Calculated properties

gaseous SiH2MeCl, name: chloro(methyl)silane; ωB97M-V//ωB97X-D3(BJ) (remark: the ion is at best metastable); Si 3p contribution to the orbital occupied by the extra electron at the optimized anion geometry 52 %; Cl 3p contribution to the orbital occupied by the extra electron at the optimized anion geometry 18 %; Si 3s contribution to the orbital occupied by the extra electron at the optimized anion geometry 15 %; H 1s contribution to the orbital occupied by the extra electron at the optimized anion geometry 10 %; rms radius of the anion orbital holding the extra electron after geometry relaxation 2.0 angstrom
gaseous Si(CH2Ph)F3, name: (benzyl)trifluorosilane; ωB97M-V//ωB97X-D3(BJ) (remark: the ion is at best metastable); Si 3p contribution to the orbital occupied by the extra electron at the optimized anion geometry 29 %; Si 3s contribution to the orbital occupied by the extra electron at the optimized anion geometry 24 %; C 2p contribution to the orbital occupied by the extra electron at the optimized anion geometry 17 %; F 2p contribution to the orbital occupied by the extra electron at the optimized anion geometry 9 %; C 2s contribution to the orbital occupied by the extra electron at the optimized anion geometry 4 %; fraction of the relaxed anion's excess-electron orbital outside the occupied free-atom shells 12 %
gaseous Si2H5(NiPr2), name: (diisopropylamino)disilane; ωB97M-V//ωB97X-D3(BJ) (remark: the ion is at best metastable); Si 3p contribution to the orbital occupied by the extra electron at the optimized anion geometry 49 %; Si 3s contribution to the orbital occupied by the extra electron at the optimized anion geometry 18 %; H 1s contribution to the orbital occupied by the extra electron at the optimized anion geometry 14 %; N 2p contribution to the orbital occupied by the extra electron at the optimized anion geometry 9 %; fraction of the relaxed anion's excess-electron orbital outside the occupied free-atom shells 7 %; rms radius of the anion orbital holding the extra electron after geometry relaxation 2.5 angstrom
gaseous SiHBr2, name: dibromosilyl radical; ωB97M-V//ωB97X-D3(BJ); Si 3p contribution to the orbital occupied by the extra electron at the optimized anion geometry 40 %; Br 4p contribution to the orbital occupied by the extra electron at the optimized anion geometry 27 %; Si 3s contribution to the orbital occupied by the extra electron at the optimized anion geometry 23 %; H 1s contribution to the orbital occupied by the extra electron at the optimized anion geometry 7 %; rms radius of the anion orbital holding the extra electron after geometry relaxation 2.0 angstrom
gaseous SiBr(NMe2)2, name: bromobis(dimethylamido)silicon; ωB97M-V//ωB97X-D3(BJ); Si 3p contribution to the orbital occupied by the extra electron at the optimized anion geometry 34 %; Si 3s contribution to the orbital occupied by the extra electron at the optimized anion geometry 23 %; Br 4p contribution to the orbital occupied by the extra electron at the optimized anion geometry 18 %; N 2p contribution to the orbital occupied by the extra electron at the optimized anion geometry 15 %; rms radius of the anion orbital holding the extra electron after geometry relaxation 2.1 angstrom
gaseous SiMe2(iBu), name: isobutyldimethylsilicon; ωB97M-V//ωB97X-D3(BJ); Si 3p contribution to the orbital occupied by the extra electron at the optimized anion geometry 59 %; Si 3s contribution to the orbital occupied by the extra electron at the optimized anion geometry 19 %; H 1s contribution to the orbital occupied by the extra electron at the optimized anion geometry 10 %; C 2p contribution to the orbital occupied by the extra electron at the optimized anion geometry 6 %; rms radius of the anion orbital holding the extra electron after geometry relaxation 2.0 angstrom
gaseous SiClBr, name: bromochlorosilylene; ωB97M-V//ωB97X-D3(BJ); Si 3p contribution to the orbital occupied by the extra electron at the optimized anion geometry 84 %; Br 4p contribution to the orbital occupied by the extra electron at the optimized anion geometry 7 %; Cl 3p contribution to the orbital occupied by the extra electron at the optimized anion geometry 7 %; rms radius of the anion orbital holding the extra electron after geometry relaxation 2.0 angstrom
gaseous Si(O)Me2, name: dimethyloxosilicon; ωB97M-V//ωB97X-D3(BJ); Si 3p contribution to the orbital occupied by the extra electron at the optimized anion geometry 39 %; O 2p contribution to the orbital occupied by the extra electron at the optimized anion geometry 18 %; Si 3s contribution to the orbital occupied by the extra electron at the optimized anion geometry 14 %; H 1s contribution to the orbital occupied by the extra electron at the optimized anion geometry 7 %; C 2p contribution to the orbital occupied by the extra electron at the optimized anion geometry 4 %; fraction of the relaxed anion's excess-electron orbital outside the occupied free-atom shells 15 %
gaseous SiF(OEt), name: ethoxofluorosilicon; ωB97M-V//ωB97X-D3(BJ) (remark: the ion is at best metastable); Si 3p contribution to the orbital occupied by the extra electron at the optimized anion geometry 84 %; F 2p contribution to the orbital occupied by the extra electron at the optimized anion geometry 4 %; fraction of the relaxed anion's excess-electron orbital outside the occupied free-atom shells 7 %; rms radius of the anion orbital holding the extra electron after geometry relaxation 2.4 angstrom
gaseous SiHCl2I, name: dichloroiodosilane; ωB97M-V//ωB97X-D3(BJ); Si 3p contribution to the orbital occupied by the extra electron at the optimized anion geometry 27 %; I 5p contribution to the orbital occupied by the extra electron at the optimized anion geometry 26 %; Si 3s contribution to the orbital occupied by the extra electron at the optimized anion geometry 23 %; Cl 3p contribution to the orbital occupied by the extra electron at the optimized anion geometry 17 %; rms radius of the anion orbital holding the extra electron after geometry relaxation 2.3 angstrom
gaseous SiI, name: iodosilylidyne radical; ωB97M-V//ωB97X-D3(BJ); Si 3p contribution to the orbital occupied by the extra electron at the optimized anion geometry 90 %; I 5p contribution to the orbital occupied by the extra electron at the optimized anion geometry 9 %; rms radius of the anion orbital holding the extra electron after geometry relaxation 2.0 angstrom
gaseous SiHMeCl, name: chlorohydrido(methyl)silicon; ωB97M-V//ωB97X-D3(BJ); Si 3p contribution to the orbital occupied by the extra electron at the optimized anion geometry 55 %; Si 3s contribution to the orbital occupied by the extra electron at the optimized anion geometry 22 %; Cl 3p contribution to the orbital occupied by the extra electron at the optimized anion geometry 9 %; H 1s contribution to the orbital occupied by the extra electron at the optimized anion geometry 8 %; rms radius of the anion orbital holding the extra electron after geometry relaxation 1.9 angstrom